Simulation summary

According to HSE, Cu_ad on free-standing ML 2H-MoS2 (remark: not checked against measurements) has a ΔHf(q = 0) vs fcc Cu of 2.12 eV. At the rev-vdW-DF2 level, substitutional Al on the W site in freestanding 2H-WSe2 monolayer (remark: a lower bound, as the guest's own compounds aren't counted; not checked against measurements) shows a ΔEf, neutral charge state, W-rich, Al supplied by fcc Al of 2.46 eV and a ΔEf, neutral charge state, Se-rich, Al supplied by fcc Al of 0.98 eV. At the HSE level, Zr-doped 2H-WS2 monolayer (free-standing) with Zr replacing W and a neighbouring adsorbed H atom (remark: the same atoms are lower as another defect; a lower bound, as the guest's own compounds aren't counted; not checked against measurements) shows a W-rich formation energy of the neutral defect, with Zr and H chemical potentials set by hcp Zr and gaseous H2 of -0.17 eV and a S-rich formation energy of the neutral defect, with Zr and H chemical potentials set by hcp Zr and gaseous H2 of -2.92 eV.